We ran r2SCAN+rVV10 on a 5-layer stack of WSe2 in AbA CaC AbA BcB CaC stacking (sites lettered from the bottom, anions in capitals) (remark: not checked against measurements) and found that its valence band maximum relative to the vacuum above (at Γ) is -5.141 eV, its share of the valence band maximum on layer 1 from the bottom is 1 %, its share of the valence band maximum on layer 2 from the bottom is 9 %, its share of the valence band maximum on layer 3 from the bottom is 30 %, its share of the valence band maximum on layer 4 from the bottom is 44 % and its share of the valence band maximum on layer 5 from the bottom is 16 %.

When a parallel bilayer of SnS2 on GaS in AbbA BcA stacking (sites lettered from the bottom, anions in capitals, strained to a common lattice) is calculated with HSE06 on r2SCAN+rVV10 geometries (remark: not checked against measurements), the valence band maximum relative to the vacuum above (at 0.24 of the way from Γ to K) is -6.675 eV, the share of the valence band maximum on layer 1 from the bottom is 93 %, the share of the valence band maximum on layer 2 from the bottom is 7 %, the conduction band minimum relative to the vacuum above (at M) is -4.880 eV, the share of the conduction band minimum on layer 1 from the bottom is 2 % and the share of the conduction band minimum on layer 2 from the bottom is 98 %.

We ran rev-vdW-DF2 on a bilayer of α-In2Se3 (fourfold side down) on α-In2Se3 (fourfold side up) in AcBbA CbBaC stacking (sites lettered from the bottom, anions in capitals) (remark: not checked against measurements) and found that its valence band maximum relative to the vacuum above is -6.473 eV and its conduction band minimum relative to the vacuum above is -6.030 eV.

We ran rev-vdW-DF2 with spin-orbit coupling on monolayer MoS2 on a polar monolayer of CuInP2Se6 (2×2 on 1×1 cells, the polar layer strained to fit, the polar layer's dipole towards MoS2, which lies on its side with the Cu) (remark: not checked against measurements) and found that its valence band maximum relative to the vacuum above (at Γ in the supercell's folded zone) is -5.494 eV, its share of the valence band maximum on layer 1 from the bottom is 99 %, its share of the valence band maximum on layer 2 from the bottom is 1 %, its conduction band minimum relative to the vacuum above (at Γ in the supercell's folded zone) is -4.495 eV, its share of the conduction band minimum on layer 1 from the bottom is 96 % and its share of the conduction band minimum on layer 2 from the bottom is 4 %.

We ran DFT-LDA on a 4-layer stack of MoS2 in AbA BcB CbC BcB stacking (sites lettered from the bottom, anions in capitals) (remark: not checked against measurements) and found that its valence band maximum relative to the vacuum above is -5.472 eV and its conduction band minimum relative to the vacuum above is -4.613 eV.

We ran rev-vdW-DF2 on a 5-layer stack of WS2 in AbA BaB CbC BaB AbA stacking (sites lettered from the bottom, anions in capitals) (remark: not checked against measurements) and found that its valence band maximum relative to the vacuum above is -5.382 eV and its conduction band minimum relative to the vacuum above is -4.307 eV.

When a parallel bilayer of CdI2-type PbCl2 on InSe in AbbA CaB stacking (sites lettered from the bottom, anions in capitals, strained to a common lattice) is calculated with HSE06 on r2SCAN+rVV10 geometries (remark: not checked against measurements), the valence band maximum relative to the vacuum above (at 0.19 of the way from Γ to K) is -6.332 eV, the share of the valence band maximum on layer 1 from the bottom is 96 %, the share of the valence band maximum on layer 2 from the bottom is 4 %, the conduction band minimum relative to the vacuum above (at Γ) is -4.259 eV, the share of the conduction band minimum on layer 1 from the bottom is 91 % and the share of the conduction band minimum on layer 2 from the bottom is 9 %.

When 3L MoSe₂ (AbA/BcB/AbA) (sites lettered from the bottom, anions in capitals) is calculated with r2SCAN+rVV10 (remark: not checked against measurements), the valence band maximum relative to the vacuum above (at Γ) is -5.246 eV, the share of the valence band maximum on layer 1 from the bottom is 19 %, the share of the valence band maximum on layer 2 from the bottom is 61 %, the share of the valence band maximum on layer 3 from the bottom is 19 %, the conduction band minimum relative to the vacuum above (at 0.56 of the way from Γ to K) is -4.043 eV and the share of the conduction band minimum on layer 1 from the bottom is 29 %.

We ran HSE06 on r2SCAN+rVV10 geometries on a bilayer of WSSe (S-W-Se from the bottom) on MoSSe (Se-Mo-S from the bottom) in AbA BaB stacking (sites lettered from the bottom, anions in capitals, strained to a common lattice) (remark: not checked against measurements) and found that its valence band maximum relative to the vacuum above (at Γ) is -5.043 eV, its share of the valence band maximum on layer 1 from the bottom is 42 %, its share of the valence band maximum on layer 2 from the bottom is 58 %, its conduction band minimum relative to the vacuum above (at K) is -3.643 eV, its share of the conduction band minimum on layer 1 from the bottom is 100 % and its share of the conduction band minimum on layer 2 from the bottom is 0.00 %.

We ran r2SCAN+rVV10 on a MoSe₂/WSe₂/WSe₂ van der Waals heterostructure (bottom/middle/top) in the AbA/CaC/AcA configuration (sites lettered from the bottom, anions in capitals, strained to a common lattice) (remark: not checked against measurements) and found that its valence band maximum relative to the vacuum above (at Γ) is -5.134 eV, its share of the valence band maximum on layer 1 from the bottom is 17 %, its share of the valence band maximum on layer 2 from the bottom is 60 %, its share of the valence band maximum on layer 3 from the bottom is 23 %, its conduction band minimum relative to the vacuum above (at K) is -3.924 eV and its share of the conduction band minimum on layer 1 from the bottom is 100 %.

When bilayer HfS₂ (antiparallel, AbC AcB stacking) (at +4% biaxial strain, sites lettered from the bottom, anions in capitals) is calculated with DFT-LDA (remark: not checked against measurements), the valence band maximum relative to the vacuum above is -6.580 eV and the conduction band minimum relative to the vacuum above is -5.292 eV.

When bilayer HfSe₂ (antiparallel, AbC AcB stacking) (under a vertical pressure of 8 GPa, sites lettered from the bottom, anions in capitals) is calculated with optB86b-vdW (remark: not checked against measurements), the valence band maximum relative to the vacuum above is -5.553 eV and the conduction band minimum relative to the vacuum above is -5.115 eV.

We ran HSE06 on r2SCAN+rVV10 geometries on a parallel heterobilayer of SnS₂ on HfS₂ with AbC BcA stacking (sites lettered from the bottom, anions in capitals, strained to a common lattice) (remark: not checked against measurements) and found that its valence band maximum relative to the vacuum above (at Γ) is -7.089 eV, its share of the valence band maximum on layer 1 from the bottom is 99 %, its share of the valence band maximum on layer 2 from the bottom is 1 %, its conduction band minimum relative to the vacuum above (at M) is -5.057 eV, its share of the conduction band minimum on layer 1 from the bottom is 62 % and its share of the conduction band minimum on layer 2 from the bottom is 38 %.

When a heterostructure of monolayer BN on polar monolayer CuBiP₂Se₆ (√7×√7 on 1×1 cells, rotated by 19°, the polar layer strained to fit, the polar layer's dipole towards BN, which lies on its side with the Cu) is calculated with rev-vdW-DF2 (remark: not checked against measurements), the valence band maximum relative to the vacuum above is -5.558 eV and the conduction band minimum relative to the vacuum above is -4.395 eV.

When a stack of MoS2, MoS2 and WS2 (bottom to top) in AbA BcB CaC stacking (sites lettered from the bottom, anions in capitals, strained to a common lattice) is calculated with rev-vdW-DF2 (remark: not checked against measurements), the valence band maximum relative to the vacuum above is -5.573 eV and the conduction band minimum relative to the vacuum above is -4.521 eV.

We ran DFT-LDA on bilayer SnSe₂ (antiparallel, AbC AcB stacking) (under a vertical pressure of 8 GPa, sites lettered from the bottom, anions in capitals) (remark: not checked against measurements) and found that its valence band maximum relative to the vacuum above is -5.678 eV and its conduction band minimum relative to the vacuum above is -5.400 eV.

We ran rev-vdW-DF2 with spin-orbit coupling on a 3-layer stack of MoSi2N4 in AbBcBbA BaAcAaB AbBcBbA stacking (sites lettered from the bottom, anions in capitals) (remark: not checked against measurements) and found that its valence band maximum relative to the vacuum above (at Γ) is -5.502 eV, its share of the valence band maximum on layer 1 from the bottom is 22 %, its share of the valence band maximum on layer 2 from the bottom is 57 %, its share of the valence band maximum on layer 3 from the bottom is 22 %, its conduction band minimum relative to the vacuum above (at K) is -3.836 eV and its share of the conduction band minimum on layer 1 from the bottom is 33 %.

When a 5-layer stack of BN in Ab Ca Ab Ba Ab stacking (sites lettered from the bottom, anions in capitals) is calculated with HSE06 on r2SCAN+rVV10 geometries (remark: not checked against measurements), the valence band maximum relative to the vacuum above (at 0.95 of the way from Γ to K) is -6.550 eV, the share of the valence band maximum on layer 1 from the bottom is 16 %, the share of the valence band maximum on layer 2 from the bottom is 76 %, the share of the valence band maximum on layer 3 from the bottom is 8 %, the share of the valence band maximum on layer 4 from the bottom is 1 % and the share of the valence band maximum on layer 5 from the bottom is 0.00 %.

We ran optB86b-vdW on an antiparallel two-layer stack with the lower GaSe layer on AbbA sites and the upper SnSe₂ layer on CbA sites (sites lettered from the bottom, anions in capitals, strained to a common lattice) (remark: not checked against measurements) and found that its valence band maximum relative to the vacuum above is -5.848 eV and its conduction band minimum relative to the vacuum above is -5.350 eV.

When an AbA BaB-stacked van der Waals heterostructure of monolayer MoSSe (Se-Mo-S, Se side down) on monolayer WSe₂ (sites lettered from the bottom, anions in capitals, strained to a common lattice) is calculated with rev-vdW-DF2 (remark: not checked against measurements), the valence band maximum relative to the vacuum above is -6.027 eV and the conduction band minimum relative to the vacuum above is -4.764 eV.

When an antiparallel bilayer of PtS2 on H-MoTe2 in AbA CbA stacking (sites lettered from the bottom, anions in capitals, strained to a common lattice) is calculated with r2SCAN+rVV10 (remark: not checked against measurements), the valence band maximum relative to the vacuum above (at K) is -5.376 eV, the share of the valence band maximum on layer 1 from the bottom is 99 %, the share of the valence band maximum on layer 2 from the bottom is 1 %, the conduction band minimum relative to the vacuum above (at 0.50 of the way from Γ to M) is -4.646 eV, the share of the conduction band minimum on layer 1 from the bottom is 10 % and the share of the conduction band minimum on layer 2 from the bottom is 90 %.

When a CuInP₂S₆ monolayer (CuInP₂S₆-type) (at +4% biaxial strain, relaxed from a polar start, dipole pointing up) is calculated with DFT (PBEsol) (remark: not checked against measurements), the valence band maximum relative to the vacuum above is -5.945 eV and the conduction band minimum relative to the vacuum above is -4.645 eV.

When ML MoS₂ atop polar ML α-In₂Se₃ (√7×√7 on 2×2 cells, rotated by 19°, the polar layer strained to fit, the polar layer's dipole away from MoS2, which lies on its sixfold side) is calculated with rev-vdW-DF2 (remark: not checked against measurements), the valence band maximum relative to the vacuum above is -6.161 eV and the conduction band minimum relative to the vacuum above is -5.759 eV.

When monolayer GeS (SnS type) (at +4% biaxial strain, relaxed from a polar start) is calculated with r2SCAN meta-GGA (remark: not checked against measurements), the valence band maximum relative to the vacuum above is -5.417 eV and the conduction band minimum relative to the vacuum above is -3.173 eV.

We ran optB86b-vdW on an antiparallel bilayer of H-MoTe2 in AbA BaB stacking (sites lettered from the bottom, anions in capitals) (remark: not checked against measurements) and found that its valence band maximum relative to the vacuum above is -4.995 eV and its conduction band minimum relative to the vacuum above is -4.023 eV.

We ran rev-vdW-DF2 on a stack of α-In2Se3-type In2S3 (fourfold side down), α-In2Se3-type In2S3 (fourfold side up) and α-In2Se3-type In2S3 (fourfold side up) (bottom to top) in AbBcA BaCcB CbAaC stacking (sites lettered from the bottom, anions in capitals) (remark: not checked against measurements; rough, as the gap is nearly or fully closed) and found that its valence band maximum relative to the vacuum above is -4.578 eV and its conduction band minimum relative to the vacuum above is -4.629 eV.

We ran HSE06 on r2SCAN+rVV10 geometries on a heterobilayer with GaSe-structured GaTe on top of polar α-In₂Se₃ (1×1 on 1×1 cells, the polar layer strained to fit, the polar layer's dipole away from GaSe-type GaTe, which lies on its sixfold side) (remark: not checked against measurements) and found that its valence band maximum relative to the vacuum above (at 0.23 of the way from Γ to K) is -5.607 eV, its share of the valence band maximum on layer 1 from the bottom is 11 %, its share of the valence band maximum on layer 2 from the bottom is 89 %, its conduction band minimum relative to the vacuum above (at Γ) is -5.130 eV, its share of the conduction band minimum on layer 1 from the bottom is 82 % and its share of the conduction band minimum on layer 2 from the bottom is 18 %.

We ran optB86b-vdW on a 3-layer stack of GaS in AbbA BccB AbbA stacking (sites lettered from the bottom, anions in capitals) (remark: not checked against measurements) and found that its valence band maximum relative to the vacuum above is -5.962 eV and its conduction band minimum relative to the vacuum above is -4.045 eV.

When an antiparallel stack of one upper CdBr₂ layer and one lower InSe layer with the AbbA BaC stacking pattern (sites lettered from the bottom, anions in capitals, strained to a common lattice) is calculated with rev-vdW-DF2 with spin-orbit coupling (remark: not checked against measurements), the valence band maximum relative to the vacuum above (at 0.26 of the way from Γ to K) is -6.067 eV, the share of the valence band maximum on layer 1 from the bottom is 94 %, the share of the valence band maximum on layer 2 from the bottom is 6 %, the conduction band minimum relative to the vacuum above (at Γ) is -4.662 eV, the share of the conduction band minimum on layer 1 from the bottom is 74 % and the share of the conduction band minimum on layer 2 from the bottom is 26 %.

We ran optB86b-vdW on the WSe₂/Ga₂Se₃ heterobilayer with polar α-In₂Se₃-type Ga₂Se₃ (2×2 on √3×√3 cells, rotated by 30°, the polar layer strained to fit, the polar layer's dipole away from WSe2, which lies on its sixfold side) (remark: not checked against measurements) and found that its valence band maximum relative to the vacuum above is -5.280 eV and its conduction band minimum relative to the vacuum above is -4.984 eV.

We ran DFT-LDA on a bilayer of PtSSe (S-Pt-Se from the bottom) on H-MoTe2 in AbA BcA stacking (sites lettered from the bottom, anions in capitals, strained to a common lattice) (remark: not checked against measurements) and found that its valence band maximum relative to the vacuum above is -4.834 eV and its conduction band minimum relative to the vacuum above is -4.344 eV.

When the H-MoSTe/MoSe₂ van der Waals bilayer with AbA CbC stacking (Janus monolayer on top, ordered S-Mo-Te upward) (sites lettered from the bottom, anions in capitals, strained to a common lattice) is calculated with r2SCAN+rVV10 (remark: not checked against measurements), the valence band maximum relative to the vacuum above (at Γ) is -3.889 eV, the share of the valence band maximum on layer 1 from the bottom is 57 %, the share of the valence band maximum on layer 2 from the bottom is 43 %, the conduction band minimum relative to the vacuum above (at 0.56 of the way from Γ to K) is -3.339 eV, the share of the conduction band minimum on layer 1 from the bottom is 3 % and the share of the conduction band minimum on layer 2 from the bottom is 97 %.